Calculated properties

compound & case & theory & remark & atomic moment of antimony by Hirshfeld analysis [Bohr magnetons] & spin moment of the whole cell (N↑ − N↓) [Bohr magnetons] \\
\hline
one Sb atom on free-standing monolayer 1T-HfS2 with one S vacancy in the upper face & at the transition state for passing through & r2SCAN+rVV10 & the spin state depends on the k-mesh & 0.00 & 1 \\